Computed values

At the PBEsol ΔSCF on r²SCAN+rVV10 geometries level, an F atom (bonded to W of the surface) of reacted hexafluorobutadiene (split into 3 × F (on W) and C4F3 (on W)) on bare W(110) (coverage 0.88 per nm²) (remark: its lab check passed, but had no case like this; other products may be lower) shows a BE(F 1s) relative to the Fermi edge with single-line experimental calibration of 683.84 eV. According to r²SCAN+rVV10, wurtzite Al$_{0.67}$Sc$_{0.33}$N alloyed with B at 2.08% of the cation sites (0 GPa, Al$_{31}$Sc$_{16}$BN$_{48}$ quasirandom supercell, single configuration) has an effective number of nearest neighbors of Al of 4.0, a mean bond length of aluminum atoms of 1.905 Å, an effective number of nearest neighbors of Sc of 4.0, a mean bond length of scandium atoms of 2.078 Å, an effective number of nearest neighbors of B of 3.0 and a mean bond length of boron atoms of 1.518 Å. According to GGA-PBEsol, layered hexagonal (held flat) GaN with Gd on 25% of the cation sites (stress-free, one quasi-random Ga36Gd12N48 cell) (remark: not checked against measurements) has a lattice constant a of 3.491 Å and a lattice constant c of 4.814 Å. At the PBEsol on rescaled r²SCAN geometries level, the O–vacancy complex in niobium in Im$\bar{3}$m (exposed to O$_2$ gas at 1 bar, equilibrium vacancy population, compound formation suppressed) (remark: not checked against measurements; beyond the dilute limit, so only a formal value) shows a log10 of the equilibrium concentration of dissolved O in atoms per host atom at 100 °C of 22.4, a log10 of the equilibrium concentration of dissolved O in atoms per host atom at 400 °C of 10.7 and a log10 of the equilibrium concentration of dissolved O in atoms per host atom at 800 °C of 5.4. At the r²SCAN+rVV10 level, the reaction [C11H19O2]* + MoCl5 → Cl* + [C11H19O2]MoCl4* at a full inhibitor layer of 2,2,6,6-tetramethyl-3,5-heptanedione (enol) (bound by Hthd + OH* → C11H19O2* + H2O; 1.4 per nm²), less one molecule per cell, on a-SiO$_2$ with a surface OH coverage of 4.1 per nm² (supercell area of 1.45 nm²) (remark: not checked against measurements; from a constrained structure, not a true saddle; one patch of a glass that a learned potential made; the slab has a lower form) shows an apparent activation energy relative to the separated reactants of 2.93 eV and an activation barrier from the adsorbed state of 4.19 eV. According to r²SCAN, an In atom (bonded to 6 O; 3.74 Å from the defect) at an O vacancy holding one H (charge -1; as H on metal; the missing O was bonded to 1 In and 3 Zn; nearest metals In at 1.4 Å, Zn at 1.8 Å, Zn at 2.1 Å, Zn at 2.7 Å and Zn at 3.3 Å) in a-InZnO (In:Zn = 1:3) (remark: not checked against measurements; a learned potential made the glass; it may ionize in a larger cell; metals trap two of the electrons, and in HSE06 such forms are almost never as stable as charge +1; without the cell's charged background, about 0.2 eV higher per unit of positive charge; with the core hole its sign may differ) has an initial-state chemical shift of the In 1s binding energy from its mean in the defect-free film of 0.00 eV and an initial-state contribution to the In 1s binding energy shift, referenced to the same atom with no defect present of 0.14 eV. According to r²SCAN with semicore states, a Ga atom (bonded to 4 O at 1.84 to 1.88 Å) in amorphous InGaZnO4 of low density (5.53 g/cm³) (defect-free, quenched sample 6) (remark: such values missed their lab check; a learned potential made the glass) has a nuclear quadrupole coupling constant C_Q of ⁷¹Ga of -14.8 MHz. At the ωB97M-V//ωB97X-D3(BJ) level, gaseous RuI⁻ (quintet, anion of: ruthenium monoiodide) (remark: the triplet is spin-contaminated, so the true gap may differ much) shows a triplet–quintet electronic energy gap, E(triplet) − E(quintet) of 0.15 eV. At the ωB97M-V without VV10//ωB97X-D3(BJ) level, gaseous WSCl2 (name: dichlorosulfidotungsten) (remark: a ground state's spin is unsure) shows a permanent dipole moment of 0.06 D. At the binary-encounter-Bethe (BEB) theory on Hartree-Fock orbitals with an ωB97M-V threshold level, gaseous GaMe2(SiMe3) (name: dimethyl(trimethylsilyl)gallium) (remark: not checked against measurements) shows a maximum total electron-impact ionization cross section of 21.4 Å² and an incident electron energy at maximum ionization cross section of 70 eV. At the scalar-relativistic r²SCAN level, an isolated pair of neutral P and Ta atoms (lowest electronic state found) shows an excitation energy from the lowest to the next electron configuration found at 1.4 Å of 0.13 eV, an excitation energy from the lowest to the next electron configuration found at 1.5 Å of 0.08 eV, an excitation energy from the lowest to the next electron configuration found at 1.6 Å of 0.11 eV, an excitation energy from the lowest to the next electron configuration found at 1.8 Å of 0.09 eV and an excitation energy from the lowest to the next electron configuration found at 2 Å of 0.03 eV. At the HSE06 on r²SCAN geometries level, an O atom (neighbours Zn at 1.97 Å (which has 4 O), In at 2.15 Å (5 O), In at 2.19 Å (5 O), In at 2.34 Å (6 O); 2.63 Å from the defect) at an O vacancy holding two H (charge +1; as two H on metals; the missing O was bonded to 4 In and 1 Zn; nearest metals Zn at 1.9 Å, In at 2.4 Å, In at 2.6 Å, In at 2.8 Å and In at 2.8 Å) in a-InZnO (In:Zn = 5:1) (remark: a learned potential made the glass; the structure isn't a minimum in HSE06; this form is never the stable one in HSE06) shows a s-like net spin within the atom's PAW radius of 0.002 electrons and a p-projected spin density integrated over the atomic PAW sphere of 0.056 electrons. According to rev-vdW-DF2, the Ag_Ru defect 1.3 Å beneath the Al-terminated (100) surface of RuAl (remark: this method missed its lab check on pure metals) has an energy to replace one ruthenium atom with silver using the elemental solids as reservoirs of 1.16 eV and an energy of segregation from the corresponding site 4.3 Å deep to this site (negative if favorable) of 0.68 eV. At the r²SCAN-D4//ωB97X-D3(BJ) level, homolytic cleavage of the Au–S bond in gaseous AuS (remark: not checked against measurements; includes a large, rough spin-orbit shift) shows a dissociation energy at 0 K of 3.04 eV. At the HSE06-D3(BJ)//r²SCAN+rVV10 level, the reaction SiMe3(NMe2) → SiMe3* + NMe2* (SiMe3(NMe2) = (dimethylamino)trimethylsilane) on aminated monoclinic HfO2(001), with 3.8 bridging NH2 and 3.8 bridging OH per nm² (1.06 nm² cell) (remark: r2SCAN+rVV10 missed its lab check on barriers; the slab has a lower form) shows an activation barrier from the adsorbed state of 1.02 eV and an apparent activation energy relative to the separated reactants of 0.16 eV. According to r²SCAN+rVV10, perovskite-type SrTiO$_3$ in which lanthanum replaces 1 of the strontium atoms and scandium replaces 1 of the titanium atoms in 8 formula units (one quasi-random cell, stress-free, space group R3, pseudocubic axes a ≤ b ≤ c) (remark: not checked against measurements; the cell is polar, so this may be a frozen ferroelectric's response; omits the quantum motion that keeps real SrTiO3 non-polar; includes local shifts around the defects) has a polarization estimated from nominal ionic charges of 13.2 μC cm⁻². According to HISS, a Si dangling bond (backed by three Si, a centre of the Pb family) near the interface of Si$_4$O$_5$N$_2$/Si(001) (distance from interface 1 into the Si: 0.9 Å) (remark: one site in one model; the same calculation in HSE06 failed its lab check) has an effective Hubbard correlation energy U of the defect at charge 0 of 1.49 eV. At the HSE06 on r²SCAN+rVV10 geometries level, h-BN-like Al$_{0.75}$Sc$_{0.25}$N with 16.7% Ga substitution on the cation sublattice, layers constrained to be planar (lattice-matched in plane to wurtzite (0001), biaxially strained by -2%, one SQS supercell (Al$_{28}$Sc$_{12}$Ga$_8$N$_{48}$)) (remark: not checked against measurements) shows a relative energy with respect to the wurtzite film of 482.2 meV per formula unit. According to a collision-limit estimate on ωB97M(2)//PBE0-D3(BJ), the gas-phase reaction LaCp2(NiPr2) → LaCp2 + NiPr2 (remark: not checked against measurements) has a log10(k∞,max/s⁻¹) at 200 °C of -19.2, a log10(k∞,max/s⁻¹) at 300 °C of -12.4 and a log10(k∞,max/s⁻¹) at 400 °C of -7.6. According to transition-state theory on ωB97M(2)//PBE0-D3(BJ), the gas-phase reaction ZnMe(StBu) → ZnMe(SH) + Me2C=CH2 (remark: not checked against measurements) has a base-10 logarithm of the high-pressure limiting rate constant (in s⁻¹) at 200 °C of -12.6, a base-10 logarithm of the high-pressure limiting rate constant (in s⁻¹) at 300 °C of -7.9 and a base-10 logarithm of the high-pressure limiting rate constant (in s⁻¹) at 400 °C of -4.5. At the ωB97M-V//r²SCAN+rVV10 level, the etch step CH2F2(g) → CH2F (on 1 O and 1 Ti) + F (on 1 Ti) (CH2F2 breaking its C-F bond) on bare rutile TiO2(110) (1.15 nm² cell) (remark: not checked against measurements; sensitive to the slab's thickness) shows a reactant adsorption energy before reaction (negative means binding) of -0.81 eV and a ΔE from the separated reactants to the product of -2.04 eV. According to PBEsol on rescaled r²SCAN geometries, an unsupported (100) film with a thickness of 0.96 nm, made of iridium in Fm$\bar{3}$m (5-atomic-layer-thick film) has a N(E$_F$) of 0.920 states/(eV atom). According to r²SCAN-D4//PBE0-D3(BJ), the gas-phase reaction Al(CH3CH(CH2)CH3)Br2 → AlBr2 + CH3CH(CH2)CH3 (remark: not checked against measurements) has a Δ$_r$H(298 K) of 297.4 kJ mol⁻¹. At the RPBE on rescaled r²SCAN geometries level, an extra O atom in amorphous Ta50Si20N30 (mean over cells, without zero-point energy) (remark: not checked against measurements; the glass itself settled at a site, which makes this unsure; for H in metallic glasses such barriers are mostly above the measured ones; a learned potential made the glass) shows an activation barrier for diffusion of 2.02 eV.